Crystal; Symmetry; Case; Method; Remark; Result; lab value
RbSbTe2; R3m; -; PBEsol; doubtful; static k value 34.5; -
Ca3BaTe4; Pm-3m; on the lattice of BaSr3Te4; mTASK; -; calculated E_g 3.41 eV; -
Bi2Pb3Ca2O2; P-4m2; -; WC; -; electronic DOS in a window of about ±0.2 eV centered on the Fermi energy 0.080 states/eV per atom; -
CsRbH4N2; Pm; +1.5% biaxial strain in the (001) plane; PET-MAD-S 1.6+D3(BJ) (machine-learned potential); -; "strain energy 0.584 meV/atom; direction-averaged in-plane stress σ_ip (positive for tension) 0.381 GPa"; -
L12 Mn3Ge; Pm-3m; -1% biaxial strain in the (001) plane; HSE06; -; magnetization M 3.20 μB per atom; unstrained Mn3Ge (D0_22, I4/mmm): saturation moment per atom = 0.23 μB (298 K, composition Mn3.4Ge)
ScGaAl2N4; Pmm2; +1.5% biaxial strain in the (001) plane; PBEsol; -; "strain energy 2.948 meV/atom; direction-averaged in-plane stress σ_ip (positive for tension) 2.766 GPa"; -
Zr2PdSb3; P-4m2; -; PET-OMAD-S (machine-learned potential); -; mean atomic volume 21.8 A^3/atom; -
NiTeSe; P3m1; -; LDA; -; mean atomic volume 18.9 A^3/atom; -
AgCNS; R3m; -; HSE06; -; calculated minimum direct band gap 3.764 eV; -
MgIr2; Fd-3m; -; HSE06; -; electronic DOS in a window of about ±0.2 eV centered on the Fermi energy 0.673 states/eV per atom; -
CoGa2Ta; F222; -; MACE-MPA-0 (machine-learned potential); -; ω_max(Γ) of the simulation cell 229.5 cm-1; -
α-beryllium monoxide; -; +3.6% shear strain between [0001] and [1-100]; r²SCANh; -; calculated minimum direct band gap 9.347 eV; unstrained BeO (P63mc): band gap = 10.6 eV
Al3CuLa; I4mm; on the lattice of LaAuAl3; PBEsol; -; electron-phonon resistivity at 300 K 15.9 μΩ-cm; -
Y2Ba2O5; C2/m; -4.5% uniaxial strain along [100]; PBEsol; -; mean atomic volume 16.6 A^3/atom; -
Ru5Mo; P-62m; -; WC; -; electronic DOS in a window of about ±0.2 eV centered on the Fermi energy 0.789 states/eV per atom; -
HgCuAgGeSe4; I-4; -0.5% biaxial strain in the (100) plane; PBEsol; -; mean atomic volume 24.1 A^3/atom; -
Mg2Ge2As3P; C2; -; r²SCAN; -; electron effective mass 0.13 m0; -
AuRbKBr3Cl; Pm; -; PBEsol; -; mean atomic volume 33.6 A^3/atom; -
CaSrI4; Cmmm; -; HSE12+SOC; -; calculated E_g 4.77 eV; -
Al3In3P5Sb; Cm; -; r²SCAN; -; lowest zone-center optical phonon frequency (negative if imaginary) 53.12 cm-1; -
CuPd4La; Cmmm; -; r²SCAN; -; "length of lattice vector a 5.471 Å; unit cell dimension b 8.793 Å; unit-cell edge length c 4.434 Å; volumetric mass density 9.780 g cm⁻³; mean NN distance 2.668 Å"; -
Ga2AgLiSe4; I-42m; -; r²SCAN; doubtful; m_h* (harmonic average over directions) 0.445 m0; -
Mg2Be4S3Se3; P3m1; -; HSE06; -; formation energy per atom -1.13 eV/atom; -
ScBaGeF; P4/nmm; -; WC; -; mean atomic volume 24.6 A^3/atom; -
KLaSe2; P-3m1; -; HSE06; -; calculated E_g 3.09 eV; -
YCaKF6; P-6; -; PET-MAD-S 1.6 (machine-learned potential); -; bulk modulus B_0 84 GPa; -
AlMgSr; P4/nmm; -; rev-vdW-DF2; -; electronic DOS in a window of about ±0.2 eV centered on the Fermi energy 0.681 states/eV per atom; -
NiAs-type SnPt; -; -; r²SCAN+SOC; -; electronic DOS in a window of about ±0.4 eV centered on the Fermi energy 0.367 states/eV per atom; -
Sn4SrBaAs4; P2/m; -; LDA; -; formation energy per atom -0.59 eV/atom; -
Au4MnZr; C2/m; -; LDA; -; magnetization M 0.70 μB per atom; -
tin(IV) oxide (SnO2); P3_221; -; r²SCAN+D3(BJ)-ATM; -; ω_max(Γ) of the simulation cell 786.4 cm-1; -
CdCu2GeS2Se2; Fmm2; -1.2% biaxial strain in the (001) plane; CAM-B3LYP; -; calculated E_g 3.91 eV; -